Computed values

Within DFT-HSE06, orthorhombic Ac<sub>2</sub>Cd<sub>2</sub>AsPO<sub>2</sub> in #74 (remark: doubtful: it includes the strain energy of another functional's geometry) is found to have an AcCdPO–AcCdAsO mixing energy (P4/nmm endmembers as reference) of 1.276 meV atom⁻¹.